{"compound": "triclinic Fe2B2O5 (iron pyroborate)", "space_group": "No. 2", "system": "neutral O-site vacancy (VO) (site 5 of 5), 36-atom supercell", "method": "GGA-PBEsol", "density of states within about 0.4 eV of the Fermi level [states/eV per atom]": 0.249, "spin polarisation near the Fermi level [%]": -99.85, "net spin moment of the cell [μB]": 32, "largest spin moment on one atom [μB]": 3.480}
{"compound": "RhPd2In4", "space_group": "I4/mmm", "system": "neutral Rh-on-Pd antisite, 28-atom cell", "method": "HISS", "density of states within about 0.4 eV of the Fermi level [states/eV per atom]": 0.357}
{"compound": "rhombohedral Ba2Pd3In", "space_group": "No. 166", "method": "WC", "density of states within about 0.4 eV of the Fermi level [states/eV per atom]": 0.595}
{"compound": "trigonal HfV3Ga2N2", "space_group": "No. 156", "system": "neutral vanadium-on-Hf antisite defect, 32-atom supercell", "method": "LAK", "density of states within about 0.4 eV of the Fermi level [states/eV per atom]": 0.657}
{"compound": "In2AlBSb4", "space_group": "Amm2", "method": "GGA-PBEsol", "density of states within about 0.4 eV of the Fermi level [states/eV per atom]": 0.111}
{"compound": "trigonal IrCo5Ni4", "space_group": "No. 156", "method": "LDA", "density of states within about 0.4 eV of the Fermi level [states/eV per atom]": 1.185, "spin polarisation near the Fermi level [%]": -48.86, "largest spin moment on one atom [μB]": 1.744}
{"compound": "cubic TaNi3", "space_group": "No. 223", "system": "Cu atom occupying a Ni lattice site (CuNi), 1/24 substitution", "method": "r²SCAN+rVV10", "density of states within about 0.4 eV of the Fermi level [states/eV per atom]": 0.790}
{"compound": "tetragonal ScPtAg", "space_group": "No. 129", "system": "neutral Sc-on-Ag antisite defect (ScAg), 24-atom supercell", "method": "HSE06", "density of states within about 0.4 eV of the Fermi level [states/eV per atom]": 0.444}